Calculated properties

HSE12s run on tetragonal HfMo5Ga2 (P-4m2, tetragonal), on the lattice of HfCr5Ga2 (remark: doubtful) finished: density of states within about 0.2 eV of the Fermi energy = 0.401 states/eV per atom
r²SCAN run on hexagonal caesium dichlorobromide (CsBrCl2) (P6_3/mmc, hexagonal) finished: formation energy per atom = -1.26 eV/atom
WC run on V5Pd (Cmmm) finished: density of states within about 0.2 eV of the Fermi energy = 0.924 states/eV per atom
r²SCAN+D3(BJ)-ATM+SOC run on tetragonal CsKRb2Mg4Bi4 (I4mm, tetragonal) finished: calculated E_gap = 0.39 eV
PBEsol+D3 run on Li2MgSnSe2Te2 (C2) finished: formation energy per atom = -0.77 eV/atom
PET-OMat-S+D3(BJ) (machine-learned potential) run on orthorhombic Cu2CdTiS2Se2 (Fmm2, orthorhombic) finished: formation energy per atom = -0.62 eV/atom
rVV10 run on orthorhombic AlSBr (Pmn2_1, orthorhombic) finished: atomic volume = 25.8 Å3/atom
r²SCAN run on monoclinic scandium dioxide (ScO2) (C2/m, monoclinic) finished: average nearest-neighbor distance at the 7-coordinate Sc site = 2.170 Å
r²SCAN run on monoclinic SrCu2GeS2Se2 (C2, monoclinic) finished: me* = 0.44 m_e
LDA run on orthorhombic ZnAsI (Cmcm, orthorhombic) finished: formation energy per atom = -0.49 eV/atom
PBEsol run on LaPtNiGa (R3m) finished: density of states within about 0.2 eV of the Fermi energy = 0.605 states/eV per atom, average Fermi velocity = 4.541 10⁵ m/s, Voigt–Reuss–Hill shear modulus = 33.42 GPa, VRH Young's modulus = 90.13 GPa, C11 = 168.0 GPa, C12 = 74.47 GPa
r²SCAN run on hexagonal KCdP (P-6m2, hexagonal) finished: formation energy per atom = -0.45 eV/atom
r²SCAN run on hexagonal V4GeSiN2 (P-6m2, hexagonal) finished: formation energy per atom = -0.81 eV/atom
PBEsol run on triclinic MgIn2SeS3 (P1, triclinic), +1.2% uniaxial strain along [100] finished: atomic volume = 25.7 Å3/atom
r²SCAN run on orthorhombic La2AgCu3 (Pmm2, orthorhombic) finished: electron-phonon resistivity at 300 K = 25.0 μΩ·cm
HSE06 run on tetragonal NbZr2CN2 (I4mm, tetragonal), on the lattice of HfZr2CN2 finished: density of states within about 0.2 eV of the Fermi energy = 0.275 states/eV per atom
PET-OMAD-S (machine-learned potential) run on LuBO3 (Pmmn) (remark: without LO-TO splitting) finished: maximum zone-center phonon frequency (no LO-TO splitting) = 1392 cm⁻¹
PBE0 run on rhombohedral Na2PbSnCl6 (R3, rhombohedral), -1% uniaxial strain along [0001] finished: calculated E_gap = 4.96 eV
HSE06 run on cubic LiScNiPb (F-43m, cubic) finished: me* = 0.65 m_e
LDA run on orthorhombic Sc4Ag4AlIn3 (Imm2, orthorhombic) (remark: doubtful: it includes the strain energy of another functional's geometry) finished: mixing enthalpy with respect to P-6m2 ScAgIn and P-6m2 ScAgAl = 2.057 meV per atom
PET-OMat-S (machine-learned potential) run on monoclinic NbTiCN (P2/m, monoclinic) finished: formation energy per atom = -1.06 eV/atom
LDA run on trigonal Re3Se4Te2 (P-3m1, trigonal) finished: density of states within about 0.2 eV of the Fermi energy = 0.760 states/eV per atom
LDA run on tetragonal CuIn4AlSe8 (P-42m, tetragonal) finished: atomic volume = 25.9 Å3/atom
r²SCAN run on cubic ZrTiMoPd (F-43m, cubic) finished: density of states within about 0.2 eV of the Fermi energy = 0.444 states/eV per atom, average Fermi velocity = 3.791 10⁵ m/s, unscreened plasma energy averaged over polarisation directions = 3.349 eV, product of resistivity and electron mean free path, averaged over directions = 19.52 10⁻¹⁶ Ω m²